Computed values

We ran r²SCAN on the La–Mg complex (La_Al–Mg_Al) in alpha-Al2O3 (charge state -1) (remark: such values missed their lab check, which had only other elements) and found that its initial-state ΔBE(Al 2p) vs. defect-free crystal (single atom at r = 2.4 Å from defect center) is -0.58 eV and its initial-state ΔBE(Al 2p) vs. defect-free crystal (single atom at r = 4.1 Å from defect center) is -0.60 eV.
We ran r²SCAN on the O–Zr complex (O_N–Zr_Al) in wurtzite AlN (space group No. 186) (charge state -2) (remark: such values missed their lab check, which had only other elements) and found that its initial-state ΔBE(Al 2p) vs. defect-free crystal (single atom at r = 3.2 Å from defect center) is -0.94 eV and its initial-state ΔBE(Al 2p) vs. defect-free crystal (single atom at r = 4.7 Å from defect center) is -1.21 eV.